Simulation summary

TaMo2Se6 (Cm) by vdW-DF2 (remark: doubtful: it includes the strain energy of another functional's geometry) => formation energy -0.52 eV/atom
FrAgSnCl<sub>4</sub>F<sub>2</sub> (C2) by PET-MAD-S 1.6+D3(BJ) (machine-learned potential) => formation energy -1.76 eV/atom
TaMnRuGa (F-43m) by r2SCAN-L (remark: doubtful: it includes the strain energy of another functional's geometry) => formation energy -0.34 eV/atom
Pb<sub>3</sub>CdSnTe<sub>5</sub> (Cm) by r2SCAN+SOC (remark: doubtful: it includes the strain energy of another functional's geometry) => formation energy -0.38 eV/atom
Zr5GeN8 (I-4) by WC (remark: doubtful: it includes the strain energy of another functional's geometry) => formation energy -1.27 eV/atom
NaGaSe<sub>2</sub> (I-42d) by SOGGA => formation energy -0.78 eV/atom
Mn<sub>2</sub>CoS<sub>2</sub>O<sub>4</sub> (Cm) by rVV10 => formation energy -1.20 eV/atom
rock-salt CdO by PBEsol+D3(BJ) (remark: doubtful: it includes the strain energy of another functional's geometry) => formation energy -1.09 eV/atom [experimental value: formation enthalpy = -258.2 kJ/mol (monteponite)]
Ag<sub>4</sub>Al<sub>3</sub>GaTe<sub>8</sub> (Cm) by r2SCAN meta-GGA => formation energy -0.34 eV/atom
Be<sub>3</sub>HgTe<sub>3</sub>S (R3m) by HSE06 hybrid DFT => formation energy -0.44 eV/atom
Ti<sub>9</sub>In<sub>2</sub>GaN<sub>3</sub> (P-3m1) by r2SCAN meta-GGA => formation energy -1.01 eV/atom
Mg2Zn3SSe4 (Cm) by DFT (PBEsol) => formation energy -0.91 eV/atom
SnGeSe<sub>2</sub> (P2<sub>1</sub>/m), 2D slab, 1 layer by optB86b-vdW (remark: doubtful: it includes the strain energy of another functional's geometry) => formation energy -0.21 eV/atom
Ta5Rh (P4/mmm) by r2SCAN+D3(BJ)-ATM => formation energy -0.20 eV/atom
Lu2Zr2O7 (C2/m) by r2SCAN+D3(BJ)-ATM => formation energy -3.70 eV/atom
Au2Ag8InSn (P-1) by PET-MAD-S 1.6 (machine-learned potential) => formation energy -0.03 eV/atom
TaVWSi6 (Fmm2) by r2SCAN meta-GGA => formation energy -0.35 eV/atom
Y<sub>3</sub>Ga<sub>2</sub>Sn<sub>2</sub> (C2/m) by r2SCAN+D3(BJ) => formation energy -0.82 eV/atom
GaTaO<sub>4</sub> (Pbcn) by HSE06 hybrid DFT => formation energy -2.51 eV/atom
Ba3SrCa2Pd3Ag3 (C2) by r2SCAN meta-GGA => formation energy -0.43 eV/atom
NiPdSi (P-62m) by r2SCAN+rVV10 => formation energy -0.49 eV/atom
Mo<sub>2</sub>GaC (R3m) by r2SCAN+D3(BJ)+SOC (remark: doubtful: it includes the strain energy of another functional's geometry) => formation energy -0.15 eV/atom
LaAgPb (P6<sub>3</sub>mc) by r2SCAN meta-GGA => formation energy -0.63 eV/atom
Zn<sub>2</sub>In<sub>2</sub>S<sub>5</sub> (R3m), 2D slab, 1 layer by vdW-DF-cx => formation energy -0.61 eV/atom
YLuInSc<sub>3</sub>Pd<sub>6</sub> (Imm2) by DFT (PBEsol) => formation energy -0.84 eV/atom
MgP<sub>4</sub> (P2<sub>1</sub>/c) by SCAN+rVV10 (remark: doubtful: it includes the strain energy of another functional's geometry) => formation energy -0.40 eV/atom
InGaAl2Se6 (Cm) by PET-OMAD-S+D3(BJ) (machine-learned potential) => formation energy -0.59 eV/atom
CdAl<sub>4</sub>SbAsP<sub>2</sub>Se (Pm) by HSE06 hybrid DFT => formation energy -0.58 eV/atom
CaSn<sub>2</sub>S<sub>3</sub> (I4/mmm) by DFT (PBEsol) => formation energy -1.04 eV/atom
Ba<sub>3</sub>Sr<sub>4</sub> (I4/mmm) by r2SCAN+D4 => formation energy 0.01 eV/atom
Ag<sub>7</sub>Cu<sub>2</sub> (C2/m) by HSE06 hybrid DFT (remark: doubtful: it includes the strain energy of another functional's geometry) => formation energy 0.04 eV/atom
Bi2Te2O7 (C2/m) by MACE-MPA-0+D3(BJ) (machine-learned potential) => formation energy -1.37 eV/atom